Computed values

| formula | symmetry | theory | remark | volume [Å³ per atom] |
|---|---|---|---|---|
| Y2LaCu | P4mm | HSE06 | - | 29.3 |
| GaAl5N5Sb | P3m1 | LDA | - | 12.6 |
| SrCaLi | P4/nmm | AM05 | - | 40.1 |
| ZrTi2NbGe2 | P4mm | r2SCAN | - | 17.2 |
| ordered Cd0.125Hg0.125Zn0.75Se | P3m1 | r2SCAN | - | 24.2 |
| Mo4SnPN2 | P-6m2 | r2SCAN | - | 14.0 |
| ordered Nb0.5Ta0.5Al | Cmmm | LDA | - | 16.0 |
| tantalum diarsenide (TaAs2) | P6_222 | PET-OMat-S (machine-learned potential) | - | 17.0 |
| LaRu2SiAs | I4mm | LAK | - | 18.7 |
| MgLaAu2Zn2 | P-3m1 | SevenNet-0 (machine-learned potential) | - | 20.8 |
| ordered Ga0.2Al0.8As0.8Sb0.2 | Imm2 | GFN1-xTB (tight binding) | - | 22.9 |
| CaLaZnCu | P3m1 | PBEsol | - | 25.3 |
| TiRuPt | P6_3/mmc | r2SCAN | - | 14.8 |
| Y3SiC | Pm-3m | PBEsol | - | 21.4 |
| Zr6MnFe2Rh3 | Cmmm | PBEsol | doubtful: it relaxed to a cell whose proportions differ from the given one's by over 8% | 16.3 |
| YPdZn4 | R3m | HSE06 | - | 17.0 |